{"compound": "MgNi2IrO6", "space_group": "R3", "system": "tin-on-nickel substitution (site 1 of 2), substitution level 1/8", "method": "r2SCAN", "remark": "doubtful", "cell length a [Å]": 5.075, "c-axis lattice parameter [Å]": 13.70, "average bond length at the dopant site (6 nearest neighbors) [Å]": 2.064, "relative change in mean atomic volume [%]": 2.613}